DFT results

Q: What does r²SCAN give for TaPt (space group Cmcm) (-3% biaxial strain in the (010) plane)?
A: The N(E) within ~0.2 eV of EF is 0.878 states/eV per atom, the mean carrier speed at the Fermi energy is 4.114 10⁵ m/s and the mean in-plane normal stress in the tension-positive convention is -11.97 GPa.

Task: estimate the MS-PBEl result for VWSi₂C₄ (space group P3m1, trigonal).
Answer: N(E) within ~0.2 eV of EF 0.309 states/eV per atom